Calculated properties

We ran r2SCAN+SOC on the (10-10) face of hexagonal Zr3Ir2RhAl3 (P-62m) (18.3 Å film) and found that its work function is 3.98 eV. We ran DFT (PBEsol) on the (100) face of monoclinic TiNb4 (C2/m) (13.4 Å film) and found that its work function is 3.79 eV. We ran rMS-RPBEl on the (010) surface of HfIn2 (Cmmm) (20.2 Å film) and found that its work function is 3.77 eV. We ran r2SCAN meta-GGA on the (110) surface of AuCu4 (I4/mmm) (7.7 Å film) and found that its work function is 4.78 eV. We ran HSE06 hybrid DFT on the (010) surface of LaRu2B2 (Fddd) (6.8 Å film) and found that its work function is 3.94 eV. When the (100) face of tetragonal BaPt4Si4 (I4/m) (16.9 Å film) is calculated with r2SCAN meta-GGA, the work function is 4.18 eV. We ran r2SCAN meta-GGA on the (100) face of orthorhombic CsK2Au2 (Cmc21) (10.3 Å film) and found that its work function is 2.10 eV. We ran vdW-DF2 on a slab model of the (100) surface of Ni2AgSn (about 9 Å thick ({0001} on the underlying hexagonal axes)) and found that its work function is 4.91 eV.